Calculated properties

Within r²SCAN+SOC, MgIrP in P21/c is found to have a DOS within ~0.4 eV of EF of 0.196 states/eV per atom.

Within r²SCAN+rVV10, Ga at the Cu position in MnPtCu2 intermetallic in No. 139 (25% Ga) is found to have a DOS within ~0.4 eV of EF of 0.282 states/eV per atom, a spin polarisation near the Fermi level of -7.99 %, a total magnetization of the cell of 8.397 Bohr magnetons and a largest on-site spin moment of 4.010 Bohr magnetons.

Within PBEsol, Heusler MnRh2Si is found to have a DOS within ~0.4 eV of EF of 0.545 states/eV per atom, a spin polarisation near the Fermi level of -9.16 %, a largest on-site spin moment of 3.584 Bohr magnetons, a MCA energy (positive for easy-axis anisotropy) of 0.000 meV/atom, a magnetocrystalline anisotropy constant K (K > 0 for an easy axis) of 0.000 MJ/m³ and an orbital moment m_orb of the most strongly magnetic element of 0.021 Bohr magnetons.

Within r²SCAN+D4, the strontium copper gallium silicide SrCuGaSi2 in No. 119 is found to have a DOS within ~0.4 eV of EF of 0.182 states/eV per atom.

Within PBEsol, Si at the P position (next to 1 Al and 3 Ga) in Ga2Al3N3P2 in No. 160 (1 in 8) is found to have a DOS within ~0.4 eV of EF of 0.136 states/eV per atom.

V substituting for Hf in Hf2MoPt in P4/mmm (1 in 16) was studied in r²SCAN, where its DOS within ~0.4 eV of EF equals 0.614 states/eV per atom.

A neutral Se monovacancy (site 2 of 4) in a sheet of Hf2TiSe4Te2 (27-atom cell) was studied in PBEsol, where its DOS within ~0.4 eV of EF equals 0.478 states/eV per atom.

A neutral Sn-on-Si antisite in SnGeSi in P-3m1 (24-atom cell) was studied in PBEsol, where its DOS within ~0.4 eV of EF equals 0.246 states/eV per atom.

Within PBEsol, Pt3Cu4Pb intermetallic in No. 2 is found to have a DOS within ~0.4 eV of EF of 0.357 states/eV per atom.

Within PBEsol, La2PtGe3 in Pmm2 is found to have a DOS within ~0.4 eV of EF of 0.476 states/eV per atom.

Ag at the Ni position (6-fold site) in CaNi5In intermetallic in No. 12 (1 in 30) was studied in PBEsol, where its DOS within ~0.4 eV of EF equals 1.024 states/eV per atom, its spin polarisation near the Fermi level equals -17.36 %, its total magnetization of the cell equals 4.782 Bohr magnetons and its largest on-site spin moment equals 0.299 Bohr magnetons.

Ga3Al2N3SbAs in No. 8 was studied in SCAN+rVV10 (remark: doubtful), where its DOS within ~0.4 eV of EF equals 0.099 states/eV per atom.

Cl substituting for Se (site 3 of 7) in TiMo3Se7Te in P1 (1 in 14) was studied in OFR2, where its DOS within ~0.4 eV of EF equals 0.381 states/eV per atom.

ScRh2CoC in P4/mmm was studied in PBEsol, where its DOS within ~0.4 eV of EF equals 0.402 states/eV per atom.

Neutral Mo on the Cr site (14-fold site) in tantalum molybdenum chromium nitride Ta3Mo2Cr3N4 in No. 99 (48-atom cell) was studied in r²SCAN, where its DOS within ~0.4 eV of EF equals 0.304 states/eV per atom, its spin polarisation near the Fermi level equals 5.61 %, its total magnetization of the cell equals 7.939 Bohr magnetons and its largest on-site spin moment equals 2.342 Bohr magnetons.

Within HSE06, a neutral Zn monovacancy (6-fold site) in LaTi2Zn9 intermetallic in No. 12 (36-atom cell) is found to have a DOS within ~0.4 eV of EF of 0.316 states/eV per atom, a spin polarisation near the Fermi level of -5.87 %, a total magnetization of the cell of 10.55 Bohr magnetons and a largest on-site spin moment of 1.318 Bohr magnetons.

Pb at the Nb position in niobium palladium silicide NbPdSi in No. 62 (25% Pb) was studied in HSEsol, where its DOS within ~0.4 eV of EF equals 0.393 states/eV per atom.

Within HSE03, SrMn2Ge2 in Fmmm is found to have a DOS within ~0.4 eV of EF of 0.310 states/eV per atom, a spin polarisation near the Fermi level of 2.94 % and a largest on-site spin moment of 4.214 Bohr magnetons.

A neutral Ge monovacancy in Ni5GeSi in No. 123 (28-atom cell) was studied in HSEsol, where its DOS within ~0.4 eV of EF equals 0.548 states/eV per atom.

TaNbMoS5Se in No. 1 was studied in TASK, where its DOS within ~0.4 eV of EF equals 0.549 states/eV per atom.

A neutral C interstitial defect in Ti4Ir3 intermetallic in No. 176 (28-atom cell) was studied in BEEF-vdW, where its DOS within ~0.4 eV of EF equals 0.755 states/eV per atom.

Within r²SCAN, Zr at the Ta position in tantalum tungsten molybdenum nitride Ta2W2MoN5 in No. 187 (1 in 8) (remark: doubtful: the cells may differ in a second way, such as a distortion that only some of them made, so their differences needn't come from the stated change) is found to have a DOS within ~0.4 eV of EF of 0.283 states/eV per atom.

Sr2Ag3GaSn4 intermetallic in No. 115 was studied in OFR2 (remark: doubtful), where its DOS within ~0.4 eV of EF equals 0.285 states/eV per atom.

Within HISS, Zr in No. 225 is found to have a DOS within ~0.4 eV of EF of 1.143 states/eV per atom.